Simulation summary

Ta3Fe2Rh (Cmmm, No. 65)
functional: DFT-PBE
net spin moment: 0.49 μ_B/atom